First-principles data

crystal & case & functional & remark & result \\
\hline
germanium-doped InAlP2 (P-4m2) containing 3.4×10²⁰ cm⁻³ of substitutional Ge_In (3.12% of that sublattice) & ordered alloy phase, periodic dopants in the neutral charge state, undoped r2SCAN lattice vectors, spin-orbit effects omitted & LAK on r²SCAN geometries & not checked against measurements & computed mean energy of the majority-spin in-gap impurity band above the valence band maximum 1.82 eV; computed lower edge of the spin-up (majority) impurity band in the bandgap relative to EV 1.58 eV; computed energy above Ev of the top of the majority-spin impurity band in the band gap 1.92 eV; proportion of majority-spin in-gap impurity band states occupied by electrons 98 %; fraction of the majority-spin in-gap impurity band localized on Ge 28 %; weight of the majority-spin in-gap impurity band on the neighbors of Ge 44 % \\
GaP (F-43m) with 6.25% of the Ga atoms replaced by C (1.5×10²¹ cm⁻³) & periodic dopants in the neutral charge state, lattice vectors of the r2SCAN-relaxed undoped host, spin-orbit effects omitted & HSE06 on r²SCAN geometries & not checked against measurements & computed mean energy of the majority-spin in-gap impurity band above the valence band maximum 1.74 eV; computed lower edge of the spin-up (majority) impurity band in the bandgap relative to EV 1.15 eV; computed energy above Ev of the top of the majority-spin impurity band in the band gap 1.87 eV; proportion of majority-spin in-gap impurity band states occupied by electrons 75 %; fraction of the majority-spin in-gap impurity band localized on C 19 %; weight of the majority-spin in-gap impurity band on the neighbors of C 34 % \\
GaAs (F-43m) with 6.25% of the Ga atoms replaced by Hf (1.4×10²¹ cm⁻³) & periodic dopants in the neutral charge state, lattice vectors of the r2SCAN-relaxed undoped host, spin-orbit effects omitted & LAK on r²SCAN geometries & not checked against measurements & computed mean energy of the majority-spin in-gap impurity band above the valence band maximum 1.61 eV; computed lower edge of the spin-up (majority) impurity band in the bandgap relative to EV 1.38 eV; computed energy above Ev of the top of the majority-spin impurity band in the band gap 1.74 eV; proportion of majority-spin in-gap impurity band states occupied by electrons 70 %; fraction of the majority-spin in-gap impurity band localized on Hf 62 %; weight of the majority-spin in-gap impurity band on the neighbors of Hf 5 % \\
Br-doped 2H-MoTe2 (P63/mmc) with 2.08% of Te sites substituted (5.4×10²⁰ cm⁻³) & bulk layered host, neutral dopants in periodic supercell geometry, lattice held at undoped r2SCAN+rVV10 values, site sym. m, w/o SOC & r²SCAN on r²SCAN+rVV10 geometries & not checked against measurements; another form is close in energy, and other methods may prefer it & computed mean energy of the majority-spin in-gap impurity band above the valence band maximum 0.62 eV; computed lower edge of the spin-up (majority) impurity band in the bandgap relative to EV 0.50 eV; computed energy above Ev of the top of the majority-spin impurity band in the band gap 0.68 eV; proportion of majority-spin in-gap impurity band states occupied by electrons 99 %; fraction of the majority-spin in-gap impurity band localized on Br 3 %; weight of the majority-spin in-gap impurity band on the neighbors of Br 58 % \\
MgZnO2 (Pmc21) with Ce on 6.25% of the Mg sites (1.3×10²¹ cm⁻³) & ordered alloy, periodic array of neutral dopants, at the undoped r2SCAN lattice, no spin-orbit coupling & HSE06 on r²SCAN geometries & not checked against measurements & computed mean energy of the majority-spin in-gap impurity band above the valence band maximum 2.44 eV; computed lower edge of the spin-up (majority) impurity band in the bandgap relative to EV 2.43 eV; computed energy above Ev of the top of the majority-spin impurity band in the band gap 2.44 eV; proportion of majority-spin in-gap impurity band states occupied by electrons 100 %; fraction of the majority-spin in-gap impurity band localized on Ce 98 %; weight of the majority-spin in-gap impurity band on the neighbors of Ce 0.0 % \\